DFT results

When CsSnBr3 [P4/mbm] is calculated with r²SCAN+rVV10 (remark: without LO-TO splitting), the top zone-centre optical mode is 155 cm⁻¹.
We ran GGA-PBEsol on CaMg2Ag4 [I4/mmm] and found that its electron-phonon resistivity at 300 K is 8 uOhm cm.